Computed values

DFT-PBEsol predicts that the (112̄0) AlGaPSb surface (P3m1) (8.2 Å film) has a CBM depth below vacuum of 3.90 eV.